Simulation summary

Ca2In3MnS8 (R-3m)
functional: DFT (LDA)
magnetic moment: 0.14 μ_B/atom

Co<sub>3</sub>LaBa<sub>2</sub>O<sub>7</sub> (P1, No. 1)
functional: PBE+U
magnetic moment: 0.61 μ_B/atom